Simulation summary

hydroxylated (1̄11) face of monoclinic-phase HfO₂ with singly coordinated OH at 2.3 nm⁻² and bridging OH at 2.3 nm⁻², band of the antisymmetric Hf-O stretch of O bonded to three Hf (mixed with the antisymmetric Hf-O stretch of O bonded to two Hf; skeletal bend at Hf bonded to seven O; one mode per cell) at the reacting site before the step (O)2HfCl2* + H2O → (O)2HfCl(OH)* + HCl (earlier: HfCl4 binds at O-H and loses Cl as HCl, then the grafted group loses Cl as HCl to another O-H), 1.3 nm² cell
functional: PBEsol
remark: such values missed their lab check in r2SCAN+rVV10; less sure, as it couples to atoms that were held
harmonic wavenumber: 608 cm-1

AlN(0001) with 3/4 ML of F (1 ML = one per top-layer Al atom), Hf atom (bonded to 4 Cl, and to 2 F of the surface) of intact adsorbed HfCl4, coverage 1.00 per nm²
functional: PBEsol ΔSCF on r2SCAN+rVV10 geometries
remark: its lab check passed, but had no case like this; the slab has an unscreened polarization field; the slab's own field lowers the top's lines by roughly 0.55 eV against the substrate's; its calibration, in a metal, may not carry over; a bond of the surface opens; less sure for a transition metal in a compound
core-level Hf 4f7/2 binding energy (from the vacuum level of the adsorbate-free surface, calibrated to one measured line): 23.53 eV

aqueous H₂O₂ oxidation of the Si–H bond in the SiGe model cluster Si(GeH₃)₂(SiH₃)–H, 3 further explicit waters, etchant at 1 mol/L, multistep oxidation
functional: ωB97M-V/C-PCM//B3LYP-D4
remark: this method missed its lab check
Gibbs energy barrier at 25 °C (largest rise from the reactants or any minimum reached first): 145.9 kJ/mol
log10 of the Eyring rate per bond in s⁻¹ (25 °C, 1 mol/L of etchant): -12.8

bixbyite indium oxide, complex formed by an O self-interstitial and an O self-interstitial (Oᵢ–Oᵢ), in its lowest form at each charge
functional: HSEsol
remark: not checked against measurements
lowest principal value of the elastic dipole (positive if it expands the crystal) (charge 0): 12.6 eV
middle principal value of the elastic dipole (positive if it expands the crystal) (charge 0): 18.9 eV
highest principal value of the elastic dipole (positive if it expands the crystal) (charge 0): 22.5 eV

bare Mo(110), bis(ethylcyclopentadienyl)ruthenium adsorbed on a full inhibitor layer of aniline (bound by aniline → C6H6N* + ½ H2; 2.6 per nm²), 1.54 nm² cell
functional: transition-state theory on r2SCAN+rVV10
remark: not checked against measurements; with estimated vibrations
Arrhenius activation energy of molecular desorption (250 °C): 0.70 eV
log10 of the prefactor of molecular desorption in s⁻¹ (250 °C): 18.2
log10 of the rate constant of molecular desorption in s⁻¹ (150 °C): 9.9
log10 of the rate constant of molecular desorption in s⁻¹ (250 °C): 11.5
log10 of the rate constant of molecular desorption in s⁻¹ (350 °C): 12.6

wurtzite gallium nitride, W in an interstitial position (Wᵢ), charge +3, spin 1/2, about Cs symmetry, nucleus: N with 3 Ga at 1.96 to 1.98 Å and 1 W at 1.98 Å, 1.98 Å from the atom with the most spin, mean of 2 alike
functional: HSE06
net p spin on the atom (in its PAW sphere): 0.013 electrons

polar orthorhombic (Pca21) Hf0.5Zr0.5O2, (001) film at +3% biaxial strain, one quasi-random Hf16Zr16O64 cell, single domain, axis 1 the long one and 3 along the polarization as counted from fluorite
functional: r2SCAN+rVV10
clamped-ion piezoelectric constant e33: 0.57 C/m²
internal-strain part of the piezoelectric constant e33: -3.10 C/m²
clamped-ion elastic constant C33: 411 GPa

α-germanium telluride (R3m, No. 160), Ni incorporated on the Ge sublattice (NiGe)
functional: r2SCAN+rVV10
unpaired electrons (charge 0): 2
unpaired electrons (charge -2): 0.0
local moment on the Ni atom (charge 0, in its PAW sphere): 1.23 μB

SiHN(CH3)2 adsorbed on Ni/Si-terminated NiSi(010) (axes b < a < c)
functional: optB88-vdW//rev-vdW-DF2
remark: the same calculation in rev-vdW-DF2 missed its lab check
formation energy (against CH4(g), NH3(g), SiH4(g) and H2(g)): -0.27 eV

gas-phase reaction Al(CH3O)(CH3)2 → AlH(CH3)2 + HCHO
functional: transition-state theory on ωB97M(2)//PBE0-D3(BJ) with Lindemann falloff
remark: the same calculation in ωB97M-V missed its lab check on main-group rates; the saddle lies below the separated products
log10 of the rate constant in s⁻¹ (300 °C, in 100 Pa of N2): -4.7

amorphous InGaZnO4 (cooled at 270 K/ps), Zn atom (neighbours O at 1.96, 1.99, 2.01 and 2.03 Å; H at 1.79 Å; nearest metal Ga at 3.06 Å; 1.79 Å from the defect) at interstitial H (charge 0; as H on metal; nearest metals Zn at 1.8 Å, Ga at 2.3 Å, Zn at 2.4 Å, Ga at 2.5 Å and Ga at 3.3 Å)
functional: LAK on r2SCAN geometries
remark: a learned potential made the glass; the structure isn't a minimum in HSE06; the isotropic part lacks core polarization; this form is never the stable one in HSE06
isotropic ⁶⁷Zn hyperfine coupling: -13.9 MHz
principal ⁶⁷Zn hyperfine value (smallest in size): 4.2 MHz
principal ⁶⁷Zn hyperfine value (middle in size): -21.3 MHz
principal ⁶⁷Zn hyperfine value (largest in size): -24.6 MHz

HfBr₄ on Si-terminated HfSi(210) (b < c < a setting)
functional: detailed balance with unit sticking on optB88-vdW//rev-vdW-DF2
remark: the same calculation in rev-vdW-DF2 missed its lab check on binding energies
log10 of the desorption rate constant in s⁻¹ (200 °C): -11.3
log10 of the desorption rate constant in s⁻¹ (300 °C): -6.3
log10 of the desorption rate constant in s⁻¹ (400 °C): -2.8

the third transition state in the aqueous cleavage of the Si-Si bond of SiH2(SiH3)-SiH3 (a cluster model of silicon) by F⁻ with NH4⁺, 3 further explicit waters, etchant at 1 mol/L, its parts already together, associative path; at this point: Si-O forms and 2 H transfers
functional: B3LYP-D4/C-PCM
Si-Si distance (bond to the leaving group): 4.067 Å
magnitude of the imaginary frequency: 1212 cm-1
Si-O distance (forming bond): 2.525 Å
angle between the forming bond and the bond to the leaving group: 82 degrees

SiCl₃N(C(CH₃)(NCH₃))(CH₃)* → Me-amd* + SiCl₃* on the Si-terminated NiSi₂(111) surface, Me-amd: N,N'-dimethylacetamidinate
functional: optB88-vdW//rev-vdW-DF2
remark: not checked against measurements; a lower, chelated state may have been missed
reaction energy (each species adsorbed separately): -1.16 eV

the first transition state in the aqueous oxidation of the Si-H bond of Si(NH2)3-H (a cluster model of hydrogen-rich nitride or polysilazane) by HO2⁻, 3 further explicit waters, etchant at 1 mol/L, multistep oxidation; at this point: Si-O forms
functional: ωB97M-V/SMD//B3LYP-D4
Si-H Wiberg bond order (bond to the leaving group): 0.82
intrinsic atomic orbital charge on the central Si: 1.48 e
intrinsic atomic orbital charge on the leaving H: -0.26 e
Si-O Wiberg bond order (forming bond): 0.17

gaseous TeMe(vinyl), name: methyl(vinyl)tellurium
functional: ωB97X-D3(BJ)
shortest Te-C distance (center to ligand): 2.082 Å
longest Te-C distance (center to ligand): 2.120 Å
C-Te-C angle: 96 degrees

non-crystalline In–Ga–Zn oxide with [In]:[Ga]:[Zn] = 3:2:1, In atom (with a share of the trapped electrons; neighbours O at 2.16, 2.28, 2.31 and 2.38 Å; nearest metal In at 2.89 Å; 5.52 Å from the defect) at interstitial H (charge -1; as a hydroxyl; nearest metals Ga at 2.3 Å, Zn at 2.5 Å, Ga at 2.6 Å, In at 2.8 Å and In at 2.8 Å)
functional: r2SCAN
remark: a learned potential made the glass; metals trap two of the electrons, and in HSE06 such forms are almost never as stable as charge +1; includes a lasting rearrangement of the glass
gain of s electrons in the atom's sphere (relative to the same atom without the defect): 0.15

amorphous In-Ga-Zn oxide (In:Ga:Zn = 5:1:3), 96 O atoms, defect-free, quenched sample 2
functional: r2SCAN
remark: such values missed their lab check; a learned potential made the glass
mean size of the quadrupole coupling C_Q of ¹⁷O (over all): 3.11 MHz
mean size of the quadrupole coupling C_Q of ¹⁷O (over the 31 bonded to 3 metals): 4.56 MHz
mean size of the quadrupole coupling C_Q of ¹⁷O (over the 61 bonded to 4 metals): 2.46 MHz
mean size of the quadrupole coupling C_Q of ¹⁷O (over the 4 bonded to 5 metals): 1.76 MHz

the reaction CH3N(CH2)CH2CHN(C)CH3* → CH3N(C)CHCH2N(CH2)CH2* + H* on Al/Co-terminated CoAl(110)
functional: r2SCAN+rVV10//rev-vdW-DF2
remark: not checked against measurements; the slab's lower magnetic state isn't used
reaction energy (each species adsorbed separately): -0.38 eV

tetragonal (P42/nmc) phase of HfO₂ doped with Mg on 3.12% of cation sites, with 1.56% of the O sites vacant for charge compensation, clamped to the polar phase's (001) plane at +1% biaxial strain, in its own lowest orientation, one quasi-random Hf31MgO63 cell
functional: LDA
remark: not checked against measurements; the tetragonal cell is distorted, and is tetragonal only on average
theoretical band gap (counting any defect levels): 4.1 eV

a-Ta₂O₅ with a surface OH coverage of 4.7 per nm², reaction [C5H7O2]* + MoCl5 → Cl* + [C5H7O2]MoCl4* at a full inhibitor layer of acetylacetone (enol) (bound by Hacac + OH* → C5H7O2* + H2O; 3.1 per nm²), 1.27 nm² cell
functional: rev-vdW-DF2//r2SCAN+rVV10
remark: not checked against measurements; a higher saddle may lie on the way; an unconfirmed saddle; one patch of a glass that a learned potential made; the slab has a lower form
transition-state energy (relative to the separated reactants): 0.56 eV
activation barrier (from the adsorbed state): 1.41 eV

single gas-phase pair of neutral I and Au atoms, lowest electronic state found, head-on collision, by centre-of-mass energy
functional: scalar-relativistic MP2
remark: not checked against measurements
distance of closest approach (at 1 eV): 1.977 Å
distance of closest approach (at 3 eV): 1.900 Å
distance of closest approach (at 10 eV): 1.742 Å
distance of closest approach (at 30 eV): 1.537 Å
distance of closest approach (at 100 eV): 1.277 Å
distance of closest approach (at 300 eV): 1.035 Å

interstitial N at the coincidence interface of Al3Sc(111) with two sheets of graphene, one solute atom per 0.87 nm², matched at 3:16 surface cells, rotated by 30°, graphene strained by 1.8% and 1.8%
functional: RPBE+D4
remark: not checked against measurements; an idealized interface, with no sites tried inside the graphene
segregation energy from an interstitial site in bulk Al3Sc (negative if bound) (most stable site): -0.60 eV

orthorhombic tungsten hexafluoride
functional: r2SCAN+rVV10//rev-vdW-DF2
remark: not checked against measurements; has imaginary modes
harmonic enthalpy of formation at 298 K (from solid W and F2 gas at 1 bar): -2.885 eV/atom

Si₀.₅Ge₀.₅(100)-(2×1) surface, each dimer atom capped by one F, etch step F2(g) → F (on a further Ge) + F (on a further Si), with the surface's Si-Ge and Ge-F parted (the first reaction of F2 near the Si-Si back bond of (*Si)SiF3; once the site has reacted with 2 F2), at a site where one Si atom starts bonded to Si at 2.34, Si at 2.36, Si at 2.38, Ge at 2.40 Å, 1.22 nm² cell
functional: r2SCAN+rVV10
remark: one random arrangement of the alloy; the saddle may be that of another motion
F-F distance at the transition state (a bond that the reaction breaks): 1.41 Å
lower bound on the transition state's imaginary frequency: 68 cm-1

unsupported 12-cation-layer (011) slab cleaved from ferroelectric o-Hf₀.₅Zr₀.₅O₂ (Pca21), polar axis c, Hf and Zr in alternate planes, with 3 H2O taken up on each face and 1 × (H⁺ taken off on the positive face and H⁺ added on the negative face) per 37 Å² cell
functional: r2SCAN+rVV10
remark: not checked against measurements
surface energy (mean of both faces, relative to the crystal and free H2O at 0 K): -0.1 J/m2
energy relative to the bulk monoclinic (P21/c) phase and free H2O at 0 K: 20.8 meV per cation
energy of the crystal that it was cut from relative to the bulk monoclinic (P21/c) phase: 38.7 meV per cation

ZrTi₂H₄ (Fd3̄m, No. 227), r2SCAN structure
functional: LAK
remark: its Fermi surface is small, so slight doping could change this greatly
ballistic conductance per area (across the (001) plane): 0.0291 ×10¹⁵ S/m²
ballistic conductance per area (across the (110) plane): 0.0298 ×10¹⁵ S/m²
ballistic conductance per area (across the (111) plane): 0.0295 ×10¹⁵ S/m²

CO adsorbed on the Ru(0001) surface
functional: rev-vdW-DF2
shortest bond from adsorbate C to surface Ru: 1.89 Å
C-O bond length within the adsorbate: 1.16 Å

Ge(110):H, reaction SnH4(g) + H* → SnH3* + H2(g) (exchange with a surface group; the two bonds swap partners) at a surface Ge atom, 1.36 nm² cell
functional: r2SCAN+rVV10
zero-point correction to the activation barrier (from the adsorbed state): -0.06 eV
zero-point correction to the transition-state energy (relative to the separated reactants): -0.04 eV
zero-point correction to the adsorption energy before reaction: 0.03 eV

the gas-phase dissociative ionization e⁻ + SiH2(NsBu2) → SiH2 + NsBu2⁺ (rearranged) + 2 e⁻
functional: ωB97M-V//ωB97X-D3(BJ)
remark: not checked against measurements
thermochemical threshold energy at 0 K: 7.27 eV

bare W(110), HfCl4 adsorbed on a full inhibitor layer of benzenethiol (bound by PhSH → C6H5* + S* + ½ H2; 2.0 per nm²), less one molecule per cell,, 1.48 nm² cell
functional: r2SCAN+rVV10
shortest distance from the molecule's Hf to an inhibitor's S: 2.72 Å
shortest distance from the molecule's Cl to the surface's W: 2.52 Å
shortest distance from the molecule's Hf to the surface's W: 2.77 Å
height of the precursor's Hf above the undisturbed layer's top heavy atom: 0.2 Å
net Bader charge of the adsorbed molecule: -0.55 e

gaseous RuF2(OH), name: difluoro(hydroxo)ruthenium
functional: ωB97M-V//ωB97X-D3(BJ)
remark: not checked against measurements; a ground state's spin is unsure; not a one-electron transition, so may not be a spectrum's first strong band
anion vertical detachment energy: 3.18 eV